DFT results

heavily doped AlSb (F-43m) with 1.56% substitution of Al by Be ([Be] = 2.7×10²⁰ cm⁻³), ordered neutral dopants, r2SCAN+rVV10 lattice parameters of the pristine host, spin-orbit coupling neglected by LAK on r2SCAN geometries (remark: not checked against measurements) → band velocity relative to the undoped band's (corrected for the array's band folding, at the Fermi surface) 0.99, spectral weight kept by the unfolded band (at the Fermi surface) 98 %, share of the band on Be (at the Fermi surface) 0.6 %, share of the band on the replaced atom before doping (at the Fermi surface) 0.2 %
heavily doped InAs (F-43m) with 3.12% substitution of In by Sc ([Sc] = 5.6×10²⁰ cm⁻³), ordered neutral dopants, r2SCAN+rVV10 lattice parameters of the pristine host, spin-orbit coupling neglected by HSE06 on r2SCAN geometries (remark: not checked against measurements) → band velocity relative to the undoped band's (corrected for the array's band folding, conduction band, at the level that one electron per dopant would reach) 0.91, spectral weight kept by the unfolded band (conduction band, at the level that one electron per dopant would reach) 88 %, share of the band on Sc (conduction band, at the level that one electron per dopant would reach) 3.3 %, share of the band on the replaced atom before doping (conduction band, at the level that one electron per dopant would reach) 1.9 %